First-principles data

- alpha-Sn (Fd-3m), (311) surface, 11.8 Å film, hydrogen-capped: PBE valence band maximum below the vacuum level 4.8 eV
- bromellite (BeO), (10$\bar{1}$0) surface plane, 9.3 Å thick film: PBE valence band maximum below the vacuum level 6.8 eV
- WMoTe$_4$ (tungsten molybdenum telluride) (Pmmn), isolated sheet, N = 2 layers: optB88-vdW valence band maximum below the vacuum level 4.3 eV
- rock-salt SnTe (Fm-3m), (001) surface, 9.6 Å film: SCAN valence band maximum below the vacuum level 4.2 eV